DFT results

Q: What does PBE give for Nb substituting for Mo in MoGeSi [I4mm, #107] (1/9 substitution)?
A: The DOS within ~0.4 eV of EF is 0.217 states/eV per atom.

Q: What does PBEsol give for a neutral Al monovacancy in Co2Al [P-3m1, #164] (36-atom supercell)?
A: The DOS within ~0.4 eV of EF is 1.052 states/eV per atom, the DOS spin polarization near EF is -52.82 %, the M_tot per cell is 24.43 μB and the maximum atom-resolved spin moment is 1.779 μB.

Task: estimate the PBE result for ordered Mo0.25W0.75Te2 [Pm, #6].
Answer: DOS within ~0.4 eV of EF 0.311 states/eV per atom

Q: What does PBE+D3 give for rock-salt InN [Fm-3m] (remark: doubtful)?
A: The DOS within ~0.4 eV of EF is 0.027 states/eV per atom.

Q: What does LDA give for Sn substituting for Si in C54 titanium disilicide [Fddd, #70] (+2.4% biaxial strain in the (001) plane, 1/24 doping)?
A: The DOS within ~0.4 eV of EF is 0.374 states/eV per atom.

Task: estimate the r2SCAN result for neutral C on the Ge site (site 1 of 2) in Si3CGe2 [P3m1, #156] (24-atom supercell).
Answer: DOS within ~0.4 eV of EF 0.105 states/eV per atom

Q: What does PBE+rVV10L give for ordered FeSn0.25Si0.75 [R3, #146]?
A: The DOS within ~0.4 eV of EF is 0.817 states/eV per atom, the DOS spin polarization near EF is -52.74 % and the maximum atom-resolved spin moment is 1.517 μB.

Task: estimate the PBE result for ordered Hf0.5Ti2.5WC4 [C2/m, #12].
Answer: DOS within ~0.4 eV of EF 0.279 states/eV per atom

Task: estimate the optB88-vdW result for TaMo3 [R-3m, #166].
Answer: DOS within ~0.4 eV of EF 0.532 states/eV per atom

Task: estimate the PBEsol result for Ta3W3Al2 [R32, #155] (remark: doubtful).
Answer: DOS within ~0.4 eV of EF 0.739 states/eV per atom

Q: What does PBE give for Sn substituting for As (site 2 of 2) in NbMoAs2 [P-3m1, #164] (1/16 substitution)?
A: The DOS within ~0.4 eV of EF is 0.488 states/eV per atom.

Task: estimate the WC result for a neutral Pd monovacancy in PtPdSi [I-4m2, #119] (24-atom supercell).
Answer: DOS within ~0.4 eV of EF 0.398 states/eV per atom

Q: What does GFN1-xTB (tight binding) give for corundum-type titanium sesquioxide [R-3c, #167]?
A: The DOS within ~0.4 eV of EF is 1.416 states/eV per atom.

Q: What does r2SCAN+rVV10 give for Ta substituting for Nb in Zr2NbMoN4 [Pmm2] (1 in 4)?
A: The DOS within ~0.4 eV of EF is 0.370 states/eV per atom.

Task: estimate the r2SCAN+D3(BJ) result for Sb substituting for Te (next to 2 Hf and 1 Ta) in HfTaTe4 [P2/m, #10] (1/16 substitution) (remark: doubtful: the cells may differ in a second way, such as a distortion that only some of them made, so their differences needn't come from the stated change).
Answer: DOS within ~0.4 eV of EF 0.399 states/eV per atom

Task: estimate the r2SCAN result for P substituting for S (site 3 of 4) in Nb3S2O2 [Pm] (25% P).
Answer: DOS within ~0.4 eV of EF 0.430 states/eV per atom